First-principles data

Calculations on the gas-phase dissociation CHFBrI → CFBrI + H with r2SCAN-D4//ωB97X-D3(BJ) (remark: not checked against measurements) yield a dissociation energy at 0 K of 3.80 eV.
Calculations on the hcp Ru(0001) / D022 Al3Ta(112) junction (layers listed bottom to top, 13:3 commensurate supercell, up to 2% strain, close-packed directions misaligned by 21° between successive crystals) with RPBE (remark: the same calculation in r2SCAN missed its lab check; an idealized interface) yield a work of adhesion between bottom Ru and top Al₃Ta of 3.52 J m-2.
Calculations on gaseous BS (name: boron monosulfide) with binary-encounter-Bethe (BEB) theory on Hartree-Fock orbitals with an ωB97M-V threshold (remark: not checked against measurements) yield a Maxwell-averaged electron ionisation rate coefficient ⟨σv⟩ at Te = 2 eV of 1.5e-16 m³/s, a Maxwell-averaged electron ionisation rate coefficient ⟨σv⟩ at Te = 3 eV of 1.3e-15 m³/s, a Maxwell-averaged electron ionisation rate coefficient ⟨σv⟩ at Te = 5 eV of 8.7e-15 m³/s and a Maxwell-averaged electron ionisation rate coefficient ⟨σv⟩ at Te = 10 eV of 4.3e-14 m³/s.
With RPBE ΔSCF on r2SCAN+rVV10 geometries, we obtain for a C atom (in C2H5Zn; bonded to 2 H, C and Zn, and to Ni of the surface) of reacted ZnEt2 (split into C2H5Zn (on Ni and Si) and C2H5 (on Si)) on bare NiSi(010), in the setting Pnma, whose b is the shortest axis (coverage 0.44 per nm²) (remark: not checked against measurements; the thin slab distorts; the surface is metastable, as it has a lower form; other products may be lower) a core-level C 1s binding-energy shift (relative to C bonded to 2 H, C and Zn in gaseous ZnEt2, after adding the adsorbate-free surface's work function) of -1.42 eV.
Calculations on the reaction O-[C3H9Si]* + HfCp2Me2 → O-Hf(C5H5)2Me* + [C3H9Si]Me (HfCp2Me2 = bis(cyclopentadienyl)dimethylhafnium) at a full inhibitor layer of (dimethylamino)trimethylsilane (bound by SiMe3(NMe2) + H* → SiC3H9* + C2H7N; 2.5 per nm²), less one molecule per cell, on non-crystalline HfO₂ with 6.7 surface OH groups per square nanometer (surface cell area 1.19 nm²) with ωB97M-V//r2SCAN+rVV10 (remark: not checked against measurements; a higher saddle may lie on the way; an unconfirmed saddle; one patch of a glass that a learned potential made) yield a transition-state energy relative to the separated reactants of 2.08 eV and a barrier height measured from the adsorbed state of 3.33 eV.
With HISS, we obtain for substitutional Y on the Si site (YSi) in zincblende Si₀.₅Ge₀.₅ (F4̄3m, cubic) (atomically ordered alloy, net magnetization 1 μB/cell (q = 0), 0 μB/cell (q = -1)) (remark: such values missed their lab check) a vertical transition energy for radiative electron capture, initial charge state 0 of 0.64 eV, a vertical photoionization energy for electron emission from charge state -1 of 0.97 eV, a vertical luminescence energy for valence-band hole capture, initial defect charge -1 of 0.38 eV and a vertical optical ionization energy, hole to the valence band, initial charge state 0 of 0.71 eV.
Calculations on the removal of CH₂F from gaseous CH₂FCF₂ to leave CF₂ (parent molecule: 1,1,2-trifluoroethyl radical) with CCSD(T)//ωB97X-D3(BJ) (remark: not checked against measurements) yield a dissociation energy at 0 K of 2.34 eV.
Calculations on C54 TiSi2(001) under a thin melt-quenched Ta layer (layer of 26 atoms per nm², mean of 2 samples, 157 Å² surface cell, with a the shortest axis and c the longest) with r2SCAN (remark: a learned potential made the layer; the bare face reconstructs in this cell) yield a mean interatomic distance of bonded Si–Ta pairs linking added atoms and substrate of 2.72 Å and a mean interatomic distance of bonded Ti–Ta pairs linking added atoms and substrate of 3.05 Å.
With RPBE//rev-vdW-DF2, we obtain for CH₃C(C)N on Al/Ni-terminated NiAl(110) (remark: the same calculation in rev-vdW-DF2 missed its lab check) a formation energy (gas-phase references: CH₄, NH₃, H₂) of 5.30 eV.
Calculations on a single gas-phase pair of neutral Br and Cd atoms (lowest state found, referenced to the free atoms) with scalar-relativistic CCSD(T) (remark: not checked against measurements) yield an interatomic potential at 0.45 Å of 3427.0 eV, an interatomic potential at 0.5 Å of 2458.0 eV, an interatomic potential at 0.6 Å of 1376.7 eV, an interatomic potential at 0.7 Å of 829.6 eV, an interatomic potential at 0.8 Å of 510.8 eV and an interatomic potential at 0.9 Å of 312.2 eV.
With transition-state theory on r2SCAN+rVV10, we obtain for the reaction O-H* + GaEt3 → O-GaEt2* + C2H6 (first ligand exchange) on hydroxylated bixbyite In₂O₃(111), OH_br density = 3.4 nm⁻² (br = bridging) (1.78 nm² supercell) (remark: this method missed its lab check on barriers) a log10 of the rate coefficient in s⁻¹ for crossing the barrier out of the adsorbed state at 100 °C of 0.8, a log10 of the rate coefficient in s⁻¹ for crossing the barrier out of the adsorbed state at 200 °C of 3.3, a log10 of the rate coefficient in s⁻¹ for crossing the barrier out of the adsorbed state at 300 °C of 4.9 and a log10 of the rate coefficient in s⁻¹ for crossing the barrier out of the adsorbed state at 400 °C of 6.0.
With ωB97M-V without VV10//ωB97X-D3(BJ), we obtain for gaseous SbEtCl2 (name: dichloro(ethyl)antimony) a dipole moment of 3.07 D.